| Crystal | Symmetry | System | Functional | Remark | Work function [eV] |
|---|---|---|---|---|---|
| ZrAgZn<sub>2</sub> | Fm-3m, cubic | (110) slab, 9.0 Å film | GGA-PBEsol | - | 4.36 |
| Ti<sub>3</sub>C | Immm, orthorhombic | (010) slab, 12.5 Å film | GGA-PBEsol | - | 3.70 |
| RhCo | I41/amd | (101) surface, 13.0 Å film | HSE12s | doubtful | 4.23 |
| SrAuZnSi<sub>2</sub> | I-4m2, tetragonal | (100) slab, 4.3 Å film | rev-vdW-DF2 | - | 3.78 |
| Ru<sub>2</sub>CuAl<sub>3</sub> | P4/nmm, tetragonal | (100) slab, 10.6 Å film | optB86b-vdW | - | 4.97 |
| MgScPd<sub>4</sub>Ga<sub>2</sub> | R-3m, rhombohedral | (10-10) slab, 5.1 Å film | optPBE-vdW | - | 4.13 |
| CrRu<sub>3</sub> | Imm2, orthorhombic | (100) slab, 5.3 Å film | HISS | - | 4.69 |
| TaRuCoZn | F-43m, cubic | (110) slab, 16.9 Å film | TASK | - | 4.31 |
| La<sub>2</sub>Ir<sub>2</sub>Pt<sub>2</sub>P<sub>3</sub> | I-4m2, tetragonal | (100) slab, 4.1 Å film | r²SCAN+SOC | - | 4.14 |
| La<sub>3</sub>Pt<sub>2</sub>NiSn<sub>3</sub> | - | slab model of the (10-10) surface, about 13 Å thick (on the ordered crystal's own axes) | r²SCAN | - | 2.72 |
| Sc6Au5Ag | - | (010) film, about 7 Å thick ({110} on the underlying cubic axes), with Pd for the outermost Au | r²SCAN | - | 3.45 |
| CaAg<sub>3</sub>In | I4mm, tetragonal | (100) slab, 8.2 Å film | HSE | - | 3.70 |
| SrIrZn<sub>2</sub> | P6<sub>3</sub>/mmc, hexagonal | (10-10) slab, 7.4 Å film | r²SCAN | doubtful | 3.44 |
| Y3GeC | Cmcm | (100) surface, 3.7 Å film | DFT-LDA | doubtful: the cells may differ in a second way, such as a distortion that only some of them made, so their differences needn't come from the stated change | 1.55 |
| Mg6RhAg | I4/mmm | (100) surface, 11.4 Å film | r²SCAN | - | 3.98 |
| NbPt<sub>2</sub>Pd<sub>6</sub> | C2/m, monoclinic | (001) slab, 17.7 Å film | HSE | - | 4.94 |
| WMo<sub>2</sub>Cr | F-43m, cubic | (110) slab, 6.5 Å film | r²SCAN | doubtful | 4.72 |
| Hf<sub>3</sub>PtAl<sub>3</sub>Ge<sub>2</sub> | P-62m, hexagonal | (10-10) slab, 17.6 Å film | HSE | - | 3.64 |
| Pd<sub>13</sub>Si<sub>2</sub> | P-1, triclinic | (100) slab, 9.7 Å film | GGA-PBEsol | - | 4.80 |
| Pt<sub>3</sub>SSe<sub>2</sub>Te<sub>3</sub> | Cm, monoclinic | two-dimensional crystal, 2 layers | r²SCAN+rVV10 | doubtful | 5.55 |
| Sc<sub>5</sub>SiS<sub>5</sub> | C2/m, monoclinic | (100) slab, 16.5 Å film | GGA-PBEsol | - | 3.78 |
| IrPt<sub>3</sub>Sb<sub>8</sub> | R-3, rhombohedral | (0001) slab, 3.7 Å film | vdW-DF2 | - | 4.55 |
| FePd<sub>2</sub>Cu | I4/mmm, tetragonal | (100) slab, 3.9 Å film | r²SCAN | - | 4.75 |
| Ti<sub>3</sub>Zn<sub>2</sub>Ga | Cmmm, orthorhombic | (100) slab, 4.0 Å film | r²SCAN | - | 3.90 |